First-principles data

| compound | space group | case | method | remark | result |
|---|---|---|---|---|---|
| cobalt disilicide | Fm-3m | zinc interstitial | r2SCAN + defect scattering theory | not checked against measurements; may not be converged with the cell's size | specific residual resistivity (dilute limit) 5.30 μΩ cm per at.% |
| wurtzite GaN | P63mc | interstitial S, in the lowest form on its migration path | GGA-PBEsol | a rival form or path lies close; not checked against measurements | relaxation volume in charge state 0 20.1 Å^3 |
| aqueous conversion of [SiF3(OH)(H2O)] (trigonal bipyramidal, singlet) to [SiF3(OH)] (tetrahedral, singlet) | - | water in the balanced reaction taken as liquid | ωB97M-V/SMD//B3LYP-D4 with no outer waters | not checked against measurements | standard-state Gibbs free energy change (25 °C) -10.6 kJ/mol |
| Rh | Fm-3m | He trapped at a vacancy, He next to 12 Rh | r²SCAN | - | closest He-Rh contact 2.68 Å; He offset from the closest perfect-lattice Rh position (a vacancy) 0.00 Å |
| reaction OH* → H* + O* on Si-terminated tetragonal MoSi2(112) precovered with 7.3 O per nm² | - | supercell area of 1.24 nm² | harmonic transition-state theory on RPBE//rev-vdW-DF2 | the surface itself rearranges; the layer rearranges into a lower form than its reference; the layer has a lower arrangement that the search missed; counts from the reactant's rearranged layer; may include a further rebuilding of the surface | log10(kf/s⁻¹) at 200 °C 9.7; log10(kf/s⁻¹) at 300 °C 10.3; log10(kf/s⁻¹) at 400 °C 10.7; log10 of the backward rate constant in site⁻¹ s⁻¹ at 300 °C and unit coverages -0.1 |
| SiClCH3 adsorbed on Si-terminated Mo3Si(110) | - | - | rev-vdW-DF2 | - | adsorbate net charge from Bader charge analysis -0.15 e; work function change upon adsorption at one adsorbate per 1.35 nm² -0.23 eV; highest-frequency harmonic mode of the adsorbate 3038 cm-1 |
| gas-phase reaction Hf(CH3)2Cp2 + SiCl(OSiH3)3 → Hf(CH3)Cp2Cl + Si(CH3)(OSiH3)3 | - | second reactant: a molecular model of a chloride; surface modeled: silica | transition-state theory with Eckart tunneling on PBE0-D3(BJ)//ωB97X-D3(BJ) | not checked against measurements; part of the path wasn't followed, so the barrier may be higher | decadic logarithm of the reaction rate constant in cm³ per molecule per second at 100 °C in the high-pressure limit -33.0; decadic logarithm of the reaction rate constant in cm³ per molecule per second at 200 °C in the high-pressure limit -29.9; decadic logarithm of the reaction rate constant in cm³ per molecule per second at 300 °C in the high-pressure limit -27.8; decadic logarithm of the reaction rate constant in cm³ per molecule per second at 400 °C in the high-pressure limit -26.4 |
| Sc-Nb co-doped m-ZrO2 (P21/c), 12.5 cat% Sc and 12.5 cat% Nb | - | σ = 0, single SQS configuration, Zr24Sc4Nb4O64 | r2SCAN+rVV10 | - | mass density ρ 5.676 g/cm3; effective polar phonon frequency 344 cm-1 |
| third transition state in the aqueous cleavage of the Si-O bond of Si(OH)3-OB(OH)3⁻ (a cluster model of borosilicate glass) by water | - | 3 further explicit waters, in pure water, associative path; at this point: Si-O breaks | ωB97M-V/SMD//B3LYP-D4 | - | bond order (Wiberg) of the Si–O linkage to the departing fragment 0.25; intrinsic atomic orbital partial charge on the central silicon atom 1.89 e; q_IAO(leaving O) -0.76 e |
| a-InGaZnO4 functionalized with OH at 6.9 groups/nm² | - | adsorbed product of the step O-H* + O-SiH3* → (O)2SiH2* + H2 (earlier: SiH3(NiPr2) binds at O-H and loses NiPr2 as HNiPr2), at a coverage of 0.86/nm² | r2SCAN on r2SCAN+rVV10 geometries | one small patch, and a learned potential made the glass; the surface is metastable, as it has a lower form; the product may have lower forms | adsorption-induced vacuum level shift ΔE_vac (relative to the surface without adsorbate) 0.15 eV |
| a regular O atom near the interface of amorphous Al2O3 on amorphous InGaZn4O7 | - | 1.9 Å into the amorphous Al2O3 from interface 1, total charge +1, reaction: O-H → H on another O, sought towards the channel's middle | HISS + transition-state theory with a kT/h prefactor | one path at one site in one model; not checked against measurements | log10 of the ZPE-corrected forward rate constant in s⁻¹ at 125 °C -8.0; log10 of the ZPE-corrected forward rate constant in s⁻¹ at 400 °C 0.8 |
| clean Ru(0001) | - | reaction BuCHCH2 → C6H11* + H* (by C-H scission; BuCHCH2 = 1-hexene), 1.01 nm² surface unit cell, gas-phase pressure of 10 Pa | transition-state theory on rev-vdW-DF2//r2SCAN+rVV10 | this method missed its lab check on sticking probabilities | Arrhenius activation energy of the reaction from the adsorbed state at 250 °C 0.16 eV; base-10 logarithm of the unimolecular rate constant from the adsorbed state in s⁻¹ at 250 °C 11.8; log10(k_rev/s⁻¹) at 250 °C 7.1; log10 of the reaction probability per impingement at T = 250 °C 0.0 |
| tungsten carbide | P-6m2 | freestanding 0.99 nm (0001) film, 7 atomic planes, both outermost planes W, [1-100] transport at 300 K | r²SCAN | not checked against measurements | conductance per unit width in the ballistic limit 5.99 G₀/nm; ballistic conductance per unit cross-sectional area 0.467 ×10¹⁵ S/m²; area-normalized ballistic conductance relative to bulk 1.77; relative conductivity σ/σ_bulk (constant-τ approximation, same τ for both) 1.71 |
| a free-standing (001) film of 6 cation layers cut from monoclinic (P21/c) ZrO2 | - | with 1 H2O taken up on each face per 27 Å² cell | LDA on r2SCAN+rVV10 geometries | not checked against measurements; sensitive to the arrangement of H | absolute vacuum-level difference between the two surfaces 0.00 eV |
| EtSH adsorbed on bare monoclinic HfO2(-111) | - | associative (non-dissociative) adsorption at 0.76 nm⁻² | r2SCAN+rVV10 | at best metastable, as a reacted form is lower in r2SCAN+rVV10 | surface distortion energy 0.20 eV; adsorbate distortion energy 0.06 eV; interaction energy between the deformed adsorbate and the deformed surface -1.44 eV; nonlocal dispersion contribution to the adsorption energy -0.35 eV |
| free pair of neutral calcium and bromine atoms | - | head-on approach along the lowest potential curve found, at the stated c.m. energy | scalar-relativistic CCSD(T) | not checked against measurements | internuclear separation at closest approach for E = 1 eV 1.926 Å; internuclear separation at closest approach for E = 3 eV 1.841 Å; internuclear separation at closest approach for E = 10 eV 1.651 Å; internuclear separation at closest approach for E = 30 eV 1.390 Å; internuclear separation at closest approach for E = 100 eV 1.064 Å; internuclear separation at closest approach for E = 300 eV 0.795 Å |
| KBi2 | Fd-3m | r2SCAN structure | LAK + Boltzmann transport with a constant relaxation time | the same calculation in r2SCAN missed its lab check on Hall coefficients for a constant mean free path; without dispersion, so weakly bound layers or chains may lie too far apart | ordinary low-field Hall coefficient RH at 295 K (negative for electrons) -0.826 ×10⁻¹⁰ m³/C |
| gas-phase dissociative ionization e⁻ + V(O)Me → VMe + O⁺ + 2 e⁻ | - | - | PBE0-D3(BJ)//ωB97X-D3(BJ) | not checked against measurements | thermochemical threshold at 0 K 19.97 eV |
| gas-phase electron-impact dissociative ionization e + AlH2(OH2) → AlH2⁺ + H2O + 2e | - | - | B2GP-PLYP-D3(BJ)//ωB97X-D3(BJ) | not checked against measurements | thermochemical threshold at 0 K 7.64 eV |
| HF/GaAs(100)-(2×2), As dimers with one H apiece | - | associative (non-dissociative) adsorption at 0.78 nm⁻² | rev-vdW-DF2//r2SCAN+rVV10 | not checked against measurements | E_ads (negative for stable adsorption) -0.26 eV |
| TiI2 adsorbed on Si-terminated TiSi(210) (axes b < c < a) | - | - | optB88-vdW//rev-vdW-DF2 | the same calculation in rev-vdW-DF2 missed its lab check | formation energy relative to Ti(s), HI(g) and H2(g) -4.15 eV |
| polar Pca2_1 ZrO2(111) slab between the (0001) faces of two ruthenium electrodes shorted together | - | hcp ruthenium constrained to the film's in-plane cell, film 6 cationic layers thick, one domain, sharp interfaces, polarization defined against the cubic fluorite parent | r2SCAN+rVV10 | not checked against measurements | minor principal strain imposed on the electrode to fit the film (positive in tension) 0.4 %; major principal strain imposed on the electrode to fit the film (positive in tension) 3.1 % |
| S at the coincidence interface of Rh(111) with O-terminated α-quartz SiO2(0001) | - | most stable site, one solute atom per 0.81 nm², matched at 13:4 surface cells, rotated by 13.9°, SiO2 strained by -1.5% and -1.5% | r²SCAN | an idealized interface, with no sites tried inside the SiO2 | minimum S-Rh distance from the solute 2.31 Å; Bader charge of the sulfur solute -0.33 e; V_Voronoi of the S solute 15.8 Å^3 |
| the aqueous equilibrium [Fe(H2O)6]³⁺ + C4H5NO4²⁻ ⇌ [Fe(C4H5NO4)(H2O)3]⁺ + 3 H2O | - | ligand, in any protonation state: iminodiacetate | ωB97M-V/SMD//B3LYP-D4 with no outer waters | this method missed its lab check; the method's mean absolute error on like measurements is 8.1 log units | log10 of the complex formation constant at 25 °C 35.1; standard Gibbs free energy change for the reaction at 25 °C -200.5 kJ/mol |
| amorphous gallium zinc oxide with an atomic Ga:Zn ratio of 2:1 | - | Zn atom (neighbours O at 1.99, 2.02 and 2.04 Å; H at 1.71 Å; nearest metal Zn at 2.90 Å; 1.71 Å from the defect) at an O vacancy holding one H (charge 0; as H on metal; the missing O was bonded to 2 Ga and 2 Zn; nearest metals Ga at 1.9 Å, Zn at 2.1 Å, Ga at 2.1 Å, Zn at 3.2 Å and Ga at 3.2 Å) | HSE06 on r2SCAN geometries | not checked against measurements; a learned potential made the glass; the isotropic part lacks core polarization; this form is never the stable one in HSE06 | a_iso(⁶⁷Zn) 47.1 MHz; smallest-magnitude ⁶⁷Zn A-tensor principal component 44.3 MHz; ⁶⁷Zn hyperfine principal value (intermediate in magnitude) 45.2 MHz; ⁶⁷Zn hyperfine principal value (largest in magnitude) 51.8 MHz |
| gas-phase dissociation Ru(Me-amd)2(CO)⁺ → Ru(Me-amd)(CO) + Me-amd⁺ (rearranged) | - | Me-amd: N,N'-dimethylacetamidinato | ωB97M-V//ωB97X-D3(BJ) | not checked against measurements | fragmentation energy at 0 K 5.27 eV |
| stepped Si(001)-2x1:H surface, SB steps, no rebonding at the edge | - | reaction Cl(g) + H* → HCl(g) (abstraction by a radical) at a surface Si atom at a step's edge, 4.73 nm² supercell | r2SCAN+rVV10 | this method missed its lab check on barriers; a barrierless path may exist; an electron probably moves on adsorption; other bonds change too; the surface has already gained unpaired spins | activation barrier relative to the adsorbed state 1.01 eV |
| TS3 structure on the aqueous-phase pathway for Si–O scission of SiF3-OSi(OH)3 (a molecular model of SiO2) by the NH2O⁻ anion | - | 3 further explicit waters, etchant at 1 mol/L, associative path; at this point: H transfer | ωB97M-V/SMD//B3LYP-D4 | - | bond order (Wiberg) of the Si–O linkage to the departing fragment 0.56; intrinsic atomic orbital partial charge on the central silicon atom 1.92 e; q_IAO(leaving O) -1.05 e |
| α-cristobalite SiO2(101) with 4.9 single silanols per nm² | - | etch step (*NH)(*O)2SiF + HCl(g) → (*O)2SiClF···*NH2 (HCl adding across the Si-N back bond; NH in place of one of the site's O neighbours), 1.63 nm² cell | ωB97M-V//r2SCAN+rVV10 | r2SCAN+rVV10 missed its lab check on barriers | activation barrier relative to the adsorbed state 0.75 eV; relative energy of the transition state, with the separated reactants as zero 0.44 eV; reverse barrier 0.10 eV |
| interstitial H in a stack of orthorhombic Hf0.5Zr0.5O2 between TiN(111) electrodes | - | at a depth of 2.6 Å into the electrode from interface 1, 6.3×10¹³ cm⁻² | GGA-PBEsol | one site in one model; the oxide holds a little charge at the Fermi level; only its sign was checked against measurements | change in n-type Schottky barrier height, ΔSBH_n (positive with rising EWF) -0.01 eV |
| F-passivated Ge(111) | - | reaction H2(g) + F* → H* + HF(g) (exchange with a surface group; the two bonds swap partners) at a surface Ge atom, 1.25 nm² supercell | transition-state theory on r2SCAN+rVV10 | not checked against measurements | log10 of the reaction rate per free site in s⁻¹ from the gas at 1 Torr and 300 °C -9.6; log10 of the reaction rate per free site in s⁻¹ from the gas at 1 Torr and 400 °C -7.6; log10 of the reaction rate per free site in s⁻¹ from the gas at 1 Torr and 500 °C -6.1 |
| gaseous In(OMe) | - | name: methoxoindium | ωB97X-D3(BJ) | - | r(In-O) 2.006 Å |